First-principles data

With r²SCAN+rVV10, we obtain for the (0001) surface of Tl2SnAs2S6 (space group P-3) (ending in Tl over 3 S, from the bulk band edges) an ionization energy of 5.21 eV.
With HSE06, we obtain for the (110) surface of ZrGeO4 (space group I41/a) (ending in O over O and ZrGe, from the bulk band edges) an ionization energy of 8.63 eV.